{"formula": "orthorhombic Ta3W13", "sg": "Amm2", "xc": "DFT-r2SCAN", "adsorption energy of H2O calculated with the r²SCAN functional [eV]": -0.90, "adsorption energy of NH3 calculated with the r²SCAN functional [eV]": -1.27, "adsorption energy of H2O relative to that of NH3 at the r²SCAN level [eV]": 0.366}
{"formula": "tetragonal CuZn2AlS4", "sg": "I-42m", "case": "(101) face", "xc": "DFT-r2SCAN", "adsorption energy of H2O calculated with the r²SCAN functional [eV]": -1.06}
{"formula": "TaRhSi", "sg": "Pnma", "xc": "DFT-r2SCAN", "adsorption energy of H2O calculated with the r²SCAN functional [eV]": -1.13, "adsorption energy of NH3 calculated with the r²SCAN functional [eV]": -1.49, "adsorption energy of H2O relative to that of NH3 at the r²SCAN level [eV]": 0.36}
{"formula": "orthorhombic LiCuIrO4", "sg": "Imma", "case": "(110) face, slab: large", "xc": "DFT-r2SCAN", "adsorption energy of H2O calculated with the r²SCAN functional [eV]": -0.96, "adsorption energy of NH3 calculated with the r²SCAN functional [eV]": -1.44, "adsorption energy of H2O relative to that of NH3 at the r²SCAN level [eV]": 0.483}
{"formula": "cubic nickel orthotitanate", "sg": "Fd-3m", "case": "(100) face", "xc": "DFT-r2SCAN", "adsorption energy of H2O calculated with the r²SCAN functional [eV]": -1.30, "adsorption energy of NH3 calculated with the r²SCAN functional [eV]": -1.28, "adsorption energy of H2O relative to that of NH3 at the r²SCAN level [eV]": -0.023}
{"formula": "cubic ScCu4Sn", "sg": "F-43m", "case": "(111) face", "xc": "DFT-r2SCAN", "adsorption energy of H2O calculated with the r²SCAN functional [eV]": -0.58, "adsorption energy of NH3 calculated with the r²SCAN functional [eV]": -0.85, "adsorption energy of H2O relative to that of NH3 at the r²SCAN level [eV]": 0.271}
{"formula": "rhombohedral Hf3Ru4In", "sg": "R-3m", "xc": "DFT-r2SCAN", "adsorption energy of H2O calculated with the r²SCAN functional [eV]": -0.79, "adsorption energy of NH3 calculated with the r²SCAN functional [eV]": -0.95, "adsorption energy of H2O relative to that of NH3 at the r²SCAN level [eV]": 0.16}
{"formula": "tetragonal Cu3SiSe4", "sg": "I-42m", "case": "(001) face", "xc": "DFT-r2SCAN", "adsorption energy of H2O calculated with the r²SCAN functional [eV]": -0.44, "adsorption energy of NH3 calculated with the r²SCAN functional [eV]": -0.73, "adsorption energy of H2O relative to that of NH3 at the r²SCAN level [eV]": 0.286}
{"formula": "hexagonal LaMgCu2", "sg": "P63/mmc", "case": "(0001) face", "xc": "DFT-r2SCAN", "adsorption energy of H2O calculated with the r²SCAN functional [eV]": -0.65, "adsorption energy of NH3 calculated with the r²SCAN functional [eV]": -0.74, "adsorption energy of H2O relative to that of NH3 at the r²SCAN level [eV]": 0.094}
{"formula": "monoclinic lithium zinc germanate", "sg": "Pc", "case": "(010) face", "xc": "DFT-r2SCAN", "adsorption energy of H2O calculated with the r²SCAN functional [eV]": -1.09}
{"formula": "orthorhombic PrCu2Al", "sg": "Cmcm", "case": "(131) face, slab: large", "xc": "DFT-r2SCAN", "adsorption energy of H2O calculated with the r²SCAN functional [eV]": -0.93, "adsorption energy of NH3 calculated with the r²SCAN functional [eV]": -0.95, "adsorption energy of H2O relative to that of NH3 at the r²SCAN level [eV]": 0.015}
{"formula": "rhombohedral YTaC2", "sg": "R-3m", "case": "(10-14) face", "xc": "DFT-r2SCAN", "adsorption energy of H2O calculated with the r²SCAN functional [eV]": -0.79}
{"formula": "hexagonal ZrCo5Si3", "sg": "P63/m", "case": "(10-10) face", "xc": "DFT-r2SCAN", "adsorption energy of H2O calculated with the r²SCAN functional [eV]": -0.99, "adsorption energy of NH3 calculated with the r²SCAN functional [eV]": -1.35, "adsorption energy of H2O relative to that of NH3 at the r²SCAN level [eV]": 0.362}
{"formula": "monoclinic Al3AsTe3", "sg": "Cm", "case": "(010) face", "xc": "DFT-r2SCAN", "adsorption energy of H2O calculated with the r²SCAN functional [eV]": -1.27}
{"formula": "CeIr2", "sg": "Fd-3m", "case": "(111) surface", "xc": "DFT-r2SCAN", "adsorption energy of H2O calculated with the r²SCAN functional [eV]": -0.88, "adsorption energy of NH3 calculated with the r²SCAN functional [eV]": -0.84, "adsorption energy of H2O relative to that of NH3 at the r²SCAN level [eV]": -0.039}
{"formula": "CaCu2Ge2", "sg": "I4/mmm", "case": "(103) surface", "xc": "DFT-r2SCAN", "adsorption energy of H2O calculated with the r²SCAN functional [eV]": -0.68, "adsorption energy of NH3 calculated with the r²SCAN functional [eV]": -0.80, "adsorption energy of H2O relative to that of NH3 at the r²SCAN level [eV]": 0.115}